Formula & Space group & Case & Theory & Remark & Result \\
\hline
Pd₄Al & P2₁3 & Ni(Pd) defect (site 1 of 2), x_Ni = 6.25% & DFT-LDA & - & density of states N(E) averaged over approximately EF ± 0.4 eV 0.769 states/eV per atom \\
Ag₂AuIn & Imm2 & - & DFT (PBEsol) & doubtful & density of states N(E) averaged over approximately EF ± 0.4 eV 0.294 states/eV per atom \\
Zr₂VCo₃ & R3̄m & neutral vanadium-on-Zr antisite, periodic cell with 24 atoms & PBEsol+SOC & - & density of states N(E) averaged over approximately EF ± 0.4 eV 1.072 states/eV per atom; net magnetic moment of the simulation cell (spin only) 1.881 μB; maximum site-projected spin moment 1.207 μB; largest orbital moment magnitude on any atom 0.024 μB \\
Hf4GaSnN2 & P-6m2 & neutral Ga-on-Hf antisite (site 1 of 2), 32-atom cell & HSE06 hybrid DFT & - & density of states N(E) averaged over approximately EF ± 0.4 eV 0.301 states/eV per atom \\
Y2Zr2N3 & P-1 & - & HSE06 hybrid DFT & - & density of states N(E) averaged over approximately EF ± 0.4 eV 0.298 states/eV per atom \\
AgCu₂Al₂In₂ & Amm2 & - & DFT-LDA & - & density of states N(E) averaged over approximately EF ± 0.4 eV 0.361 states/eV per atom \\
YAlSi2 & P-3m1 & neutral Y vacancy, 32-atom cell & WC & doubtful & density of states N(E) averaged over approximately EF ± 0.4 eV 0.258 states/eV per atom \\
Yb₇Au₃ & P6₃mc & - & v2-sregTM & - & density of states N(E) averaged over approximately EF ± 0.4 eV 0.588 states/eV per atom \\
Ag₂In & P6̄2m & Cd(In) defect (site 1 of 2), x_Cd = 11.1% & DFT (PBEsol) & doubtful: the k-mesh, or the interpolation on it, may be too coarse & density of states N(E) averaged over approximately EF ± 0.4 eV 0.245 states/eV per atom \\
Ba₅V₅O₁₄ & P3̄m1 & Mo(V) defect (site 2 of 3), 1 of 5 replaced & DFT (PBEsol) & - & density of states N(E) averaged over approximately EF ± 0.4 eV 0.383 states/eV per atom; degree of spin polarisation around EF 45.04 %; net magnetic moment of the simulation cell (spin only) 3.497 μB; maximum site-projected spin moment 1.521 μB \\
CaIn2Bi & P4/mmm & neutral Ca-on-Bi antisite, 32-atom cell & HSE06 hybrid DFT & - & density of states N(E) averaged over approximately EF ± 0.4 eV 0.389 states/eV per atom \\
Zr₄PtAg & P4/mmm & - & r2SCAN+SOC & - & density of states N(E) averaged over approximately EF ± 0.4 eV 0.590 states/eV per atom \\
Hf₂VRh₅ & Pbam & Zr(Hf) defect, 1 of 8 replaced & WC & - & density of states N(E) averaged over approximately EF ± 0.4 eV 0.756 states/eV per atom \\
ScSe5 & Cmcm & S substituting for Se (3-fold site), 1 in 30 & TASK & doubtful: the cells may differ in a second way, such as a distortion that only some of them made, so their differences needn't come from the stated change & density of states N(E) averaged over approximately EF ± 0.4 eV 0.412 states/eV per atom \\
TiNbCN & I4₁md & Ta(Nb) defect, 1 of 8 replaced & DFT-LDA & - & density of states N(E) averaged over approximately EF ± 0.4 eV 0.350 states/eV per atom \\
SrMg8Ir4 & I4/mmm & neutral Mg-on-Ir antisite, 52-atom cell & SCAN+rVV10 & - & density of states N(E) averaged over approximately EF ± 0.4 eV 0.573 states/eV per atom \\
HfNiP & P6̄m2 & Cu(Ni) defect, 1 of 12 replaced & r2SCAN+rVV10 & - & density of states N(E) averaged over approximately EF ± 0.4 eV 0.445 states/eV per atom \\
Mo₂CoNiSi₂ & R3m & Sn(Si) defect (4-fold site), 1 of 8 replaced & HISS & doubtful: the k-mesh, or the interpolation on it, may be too coarse & density of states N(E) averaged over approximately EF ± 0.4 eV 0.478 states/eV per atom \\
TiAuIn2 & P4/mmm & Pb substituting for In, 1 in 16 & SOGGA & - & density of states N(E) averaged over approximately EF ± 0.4 eV 0.545 states/eV per atom \\
Ta2IrGa3 & P63/mmc & Ti substituting for Ta, 1 in 12 & HSE06 hybrid DFT & - & density of states N(E) averaged over approximately EF ± 0.4 eV 0.411 states/eV per atom \\
ErNi₄Cd & F4̄3m & Pd(Ni) defect, 1 of 16 replaced & mBEEF & - & density of states N(E) averaged over approximately EF ± 0.4 eV 0.979 states/eV per atom; degree of spin polarisation around EF -51.33 %; net magnetic moment of the simulation cell (spin only) 14.8 μB; maximum site-projected spin moment 2.600 μB \\
Sn4GeSi9 & Cm & neutral Sn vacancy (site 4 of 4), 42-atom cell & r2SCAN meta-GGA & doubtful: a label or description may not fit the structure that was computed & density of states N(E) averaged over approximately EF ± 0.4 eV 0.152 states/eV per atom \\
Sr₂PdAg₃Sb₄ & P4̄m2 & neutral Ag(Sb) defect (site 3 of 3), periodic cell with 40 atoms & DFT (PBEsol) & - & density of states N(E) averaged over approximately EF ± 0.4 eV 0.360 states/eV per atom \\
Ta₅B₂P & Fmmm & neutral V(Ta) defect (9-fold site), periodic cell with 32 atoms & r2SCAN+SOC & - & density of states N(E) averaged over approximately EF ± 0.4 eV 0.280 states/eV per atom \\